formula & theory & remark & result \\
\hline
the reaction SiF* + H* → HF* + Si* on Ir(100) & rev-vdW-DF2 & - & F-Si bond length in the transition state (breaking bond) 2.00 Å; transition-state F–H distance for the bond being formed 1.07 Å; abs(ν$_{imag}$) at the TS, rigid slab 418 cm-1; q$_{ads}$(TS), net Bader charge 1.04 e; ZPE correction to E$_{a}$,fwd -0.03 eV \\
elementary step SiFI* → SiI* + F* at the Si/Ti-terminated (0001) surface of Ti$_{5}$Si$_{3}$ & rev-vdW-DF2 & the program warned about an electronic state; the barrier may be too low, as DFT didn't follow the whole path & F-Si bond length in the transition state (breaking bond) 2.41 Å; abs(ν$_{imag}$) at the TS, rigid slab 133 cm-1; q$_{ads}$(TS), net Bader charge -1.11 e; ZPE correction to E$_{a}$,fwd -0.02 eV \\